Computed values

Calculations on a carbon interstitial defect in low quartz (SiO2) (charge 0, atom: O with 1 C at 1.24 Å, part of the defect) with r2SCAN meta-GGA yield a ground-state q_Bader(O) of -1.09 e and a change in O Bader charge relative to the perfect crystal of 0.53 e.